Rh(hfac)(CO)2 adsorbed on Rh(211), hfac: hexafluoroacetylacetonate
functional: rev-vdW-DF2
shortest bond from adsorbate Rh to surface Rh: 2.64 Å
shortest bond from adsorbate C to surface Rh: 1.99 Å
shortest bond from adsorbate O to surface Rh: 2.04 Å
longest Rh-C bond length within the adsorbate: 2.04 Å
longest C-O bond length within the adsorbate: 1.32 Å
longest C-C bond length within the adsorbate: 1.56 Å